Simulation summary

zirconium trisulfide (P2$_{1}$/m), -1.5% uniaxial strain along [001]
functional: PET-OMat-S+D3(BJ) (machine-learned potential)
average volume per atom: 19.9 Å³/atom